{"compound": "Ag4Hg3Sn2Se9", "space_group": "P1, triclinic", "method": "HSE06 with spin-orbit coupling where it matters, over all directions", "mean electron effective mass [m_e]": 0.17}
{"compound": "Sr7W4O19", "space_group": "C2/m, monoclinic", "method": "r2SCAN", "mean electron effective mass [m_e]": 1.45}